DFT results

Q: What does rev-vdW-DF2 give for the elementary step MoOCl4* → MoCl4* + O* on CO-covered Mo(110) with 10.7 preadsorbed CO per nm² (simulation cell of 1.12 nm² in the surface plane) (remark: this method missed its lab check on clean surfaces' barriers; the layer rearranges into a higher form than its reference, and a lower one may exist; any barrier to entering the layer is left out; only an estimate, as no saddle converged)?
A: The E_TS relative to the gas-phase reactant is -0.28 eV.

Q: What does rev-vdW-DF2 give for the elementary step CH3CH2I* → CH2CH2I* + H* on C2H5-covered Ru(0001) with 4.9 preadsorbed C2H5 per nm² (simulation cell of 1.02 nm² in the surface plane) (remark: this method missed its lab check on clean surfaces' barriers; the layer has a lower arrangement that the search missed; the barrier may be too high, as the path starts above the reactants' lowest state; the search may have missed a lower arrangement of the layer; any barrier to entering the layer is left out)?
A: The E_TS relative to the gas-phase reactant is 0.27 eV.

Task: estimate the rev-vdW-DF2 result for the reaction Ir(EtCp)(chd)* → Ir(EtCp)* + chd* on Ir(211) precovered with 7.7 NH per nm² (1.82 nm² cell, chd: 1,3-cyclohexadiene) (remark: this method missed its lab check on clean surfaces' barriers; the barrier may be too high, as the path starts above the reactants' lowest state).
Answer: E_TS relative to the gas-phase reactant -0.78 eV

Task: estimate the optB88-vdW//rev-vdW-DF2 result for the reaction SiH2I2* → SiH2I* + I* on Ni-terminated δ-Ni2Si(100) (axes b < a < c) precovered with 5.7 I per nm² (simulation cell of 1.05 nm² in the surface plane) (remark: the same calculation in rev-vdW-DF2 missed its lab check on clean surfaces' barriers; a lower path, on which other bonds change too, may exist).
Answer: E_TS relative to the gas-phase reactant -0.02 eV and change in transition-state energy from the clean surface, with both energies relative to the gas 2.23 eV

Q: What does optB88-vdW//rev-vdW-DF2 give for the elementary step CH3CH2I* → C2H5* + I* on PF3-covered Rh(111) with 3.0 preadsorbed PF3 per nm² (simulation cell of 1.01 nm² in the surface plane) (remark: the same calculation in rev-vdW-DF2 missed its lab check on clean surfaces' barriers; any barrier to entering the layer is left out)?
A: The E_TS relative to the gas-phase reactant is -0.86 eV.

Q: What does RPBE//rev-vdW-DF2 give for adsorbed SiH3CH3 → adsorbed SiH2CH3 + adsorbed H on Ni/Si-terminated NiSi(111) bearing 1.9 Me-amd ligands per nm² (1.54 nm² cell, Me-amd: N,N'-dimethylacetamidinate) (remark: the search may have missed a lower arrangement of the layer)?
A: The E_TS relative to the gas-phase reactant is 0.46 eV.